{"formula": "amorphous SiO2 with 4.1 OH per 100 Å² of surface", "case": "reaction O-H* + Ru(acac)2(CO)2 → O-Ru(acac)(CO)2* + Hacac (Ru(acac)2(CO)2 = bis(acetylacetonato)dicarbonylruthenium) at a full inhibitor layer of bis(dimethylamino)dimethylsilane (bound by SiMe2(NMe2)2 + H* → SiC4H12N* + C2H7N; 2.1 per nm²), less one molecule per cell,, 1.45 nm² surface unit cell, gas-phase pressure of 10 Pa", "xc": "transition-state theory on r²SCAN+rVV10", "remark": "not checked against measurements; one patch of a glass that a learned potential made; the reference layer relaxed to a lower form; the slab has a lower form; with estimated vibrations", "log10 of the net rate per site in s⁻¹, ignoring competing reactions (150 °C)": -12.6, "log10 of the net rate per site in s⁻¹, ignoring competing reactions (250 °C)": -10.8, "log10 of the net rate per site in s⁻¹, ignoring competing reactions (350 °C)": -9.6}